Computed values

- KBa7Fe3GeS16 in Pm: r2SCAN+rVV10 shear modulus 18 GPa, Young's modulus 47 GPa
- CuV3O9 in C2/c: r2SCAN meta-GGA shear modulus 16 GPa, Young's modulus 43 GPa
- BaSe3S4 in P3: r2SCAN+rVV10 shear modulus 10 GPa, Young's modulus 25 GPa
- Nb4PdPt8Au2 in Cm: r2SCAN meta-GGA shear modulus 84 GPa, Young's modulus 226 GPa
- Ta6Au5C4 in P63/mmc: r2SCAN meta-GGA shear modulus 91 GPa, Young's modulus 239 GPa
- W2Re in C2/m: r2SCAN meta-GGA shear modulus 151 GPa, Young's modulus 393 GPa
- NaPbLaIr6B7N7Te12 in P3: r2SCAN+rVV10 shear modulus 23 GPa, Young's modulus 61 GPa
- NiHf(BO3)2 in R-3: r2SCAN+U shear modulus 88 GPa, Young's modulus 225 GPa
- Lu4Rh7Ge6 in Im-3m: r2SCAN meta-GGA shear modulus 90 GPa, Young's modulus 226 GPa
- CsTa3Se6 in P-62m: r2SCAN meta-GGA shear modulus 18 GPa, Young's modulus 45 GPa
- (COS)3(CO2)14 in P1: r2SCAN+rVV10 shear modulus 3 GPa, Young's modulus 9 GPa
- CsLiO in P21/c: r2SCAN+rVV10 shear modulus 13 GPa, Young's modulus 33 GPa